When trigonal Mg2GeO4 [P-3m1, #164] is calculated with r2SCAN+D3(BJ), the enthalpy of formation is -2.58 eV per atom.
We ran mBEEF on trigonal In2Hf6N [P-3m1, #164] and found that its enthalpy of formation is -0.57 eV per atom.